DFT results

compound	system	theory	remark	NQCC C_Q for ¹⁷O [MHz]
a-InGaZnO₄ obtained at a quenching rate of 3 K ps⁻¹	O atom (bonded to 3 In and 1 Ga at 1.87 to 2.40 Å), defect-free, melt-quenched sample 1	LAK on r2SCAN geometries	such values missed their lab check; a learned potential made the glass; the sign means little, as η is near 1	1.93